Calculated properties

## AgBiOSe in P4/nmm
PBEsol results
enthalpy of formation: -0.67 eV/atom

## Ag2ZnIn in Cmmm
PBEsol results
v_t (polycrystal): 1.355 km s⁻¹
θ_D from the mean sound velocity: 176.5 K

## Pb2SnSTe2 in P3m1, -1.6% biaxial strain in the (0001) plane
PET-OMat-S (machine-learned potential) results
lowest ω_opt(Γ) (< 0 if imaginary): 41.88 cm^-1

## Sn4Te2S3Se3 in P3m1
BEEF-vdW results
remark: doubtful: it relaxed to a cell whose proportions differ from the given one's by over 8%
enthalpy of formation: -0.28 eV/atom

## Sc3AsS2 in Immm
MS-PBEl results
atomic volume: 19.0 Å³/atom

## MgZnCdO3 in P1
PBEsol results
calculated E_gap: 0.89 eV

## VTiSn2C4 in P3m1
PET-OMat-S (machine-learned potential) results
enthalpy of formation: 0.48 eV/atom

## BaAuP in I41md
vdW-DF2 results
enthalpy of formation: -0.95 eV/atom

## ilmenite CdSnO3 in R-3, -0.75% uniaxial strain along [11-20]
r2SCAN results
average transverse strain: 0.284 %

## NbAu2 in P6/mmm
HSE06 results
D(E) averaged from about 0.4 eV below to about 0.4 eV above E_F: 0.241 states/eV per atom

## strontium metaniobate in C2/m
PBEsol results
remark: without LO-TO splitting
highest Γ-point phonon frequency: 843 cm^-1

## ZrSi2O6 in C2/m
OFR2 results
atomic volume: 9.8 Å³/atom

## LaPtSbO6 in P312, -1.6% biaxial strain in the (0001) plane
PBEsol results
remark: without LO-TO splitting
highest Γ-point phonon frequency: 669 cm^-1

## Be2CdZn3Te6 in P3m1, +1.5% shear strain between [1-100] and [11-20]
r2SCAN results
calculated smallest valence-to-conduction band gap at the same k-point: 1.783 eV

## H5NCl2 in Imm2, at 2 GPa
HSE06+D3 results
calculated E_gap: 7.14 eV

## HfVAl in P4/nmm
PET-OMat-S (machine-learned potential) results
atomic volume: 17.4 Å³/atom

## Ta3NbGa2B2 in Cm
PBEsol results
D(E) averaged from about 0.4 eV below to about 0.4 eV above E_F: 0.332 states/eV per atom
G_VRH: 112.0 GPa
Hill Young's modulus E_H: 278.3 GPa
maximum zone-centre vibrational frequency of the computational cell: 730.0 cm^-1
mixing enthalpy with respect to R3m Ta2GaB and R3m Nb2GaB: 1.434 meV per atom
Hill-averaged Poisson ratio: 0.242

## MgHgZn2Te4 in I-42m
HSE06 results
bulk modulus B: 43 GPa

## HgZnSe2 in P3m1
PBEsol results
bulk modulus B: 56 GPa

## Ge3Sn6C in R3m, at 1.5 GPa
LDA results
D(E) averaged from about 0.2 eV below to about 0.2 eV above E_F: 0.128 states/eV per atom

## C2F6S in P21/m, at 1 GPa
LDA results
calculated E_gap: 4.37 eV

## tin dioxide in C2/m
PBEsol results
calculated smallest valence-to-conduction band gap at the same k-point: 1.136 eV
experiment: SnO2 (P42/mnm): band gap 3.6 eV (n-type)

## HfSe2 in I-42d
LDA results
atomic volume: 29.1 Å³/atom

## luzonite-type InGa3P4
SCAN results
atomic volume: 21.7 Å³/atom